Computed values

HSE06+SOC run on ZrAlCuS₄ (Imma), electron transport finished: highest power factor over relaxation time (with a coefficient of at least 100 microvolt per K, 300 K) = 2.5 ×10¹⁰ W/(m K² s), highest power factor over relaxation time (with a coefficient of at least 100 microvolt per K, 600 K) = 8.9 ×10¹⁰ W/(m K² s), highest power factor over relaxation time (with a coefficient of at least 100 microvolt per K, 900 K) = 20 ×10¹⁰ W/(m K² s)
r2SCAN+rVV10 run on Ba₂GeTe₂S₂ (P2₁/m), temp. 600 K finished: cubic forces at classical thermal displacements percent of harmonic = 28, four phonon percent of heat carrying phonons scattering = 17, tunnelling percent of conductivity = 19
r²SCAN run on K₂VO₆P (P2₁/c) finished: rms displacement along one axis at 298 K (K) = 0.165 Å, rms displacement along one axis at 298 K (V) = 0.119 Å, rms displacement along one axis at 298 K (P) = 0.115 Å, rms displacement along one axis at 298 K (O) = 0.149 Å
r²SCAN run on MoZnBa₂N₄ (Pmmn) (remark: without LO-TO splitting) finished: highest zone-center phonon frequency = 913 cm⁻¹
r²SCAN run on parkerite-type Bi₂Ni₃Se₂ finished: states at Fermi level with spin-orbit coupling = 0.40 per eV per atom
r²SCAN run on ordered Ba₀.₇₅Ca₀.₂₅O (Amm2) finished: nearest neighbours (Ca–O) = 2.24 Å, nearest neighbours (Ba–O) = 2.66 Å
r²SCAN run on CaY4S7 (Cm) finished: mean longitudinal polar phonon = 30 meV
r²SCAN run on RbEuS₂O₈ (C2/c), temp. 600 K finished: median free path (heat carriers) = 4.8 nm, median speed (heat carriers) = 1.9 km/s, median lifetime (heat carriers) = 2.5 ps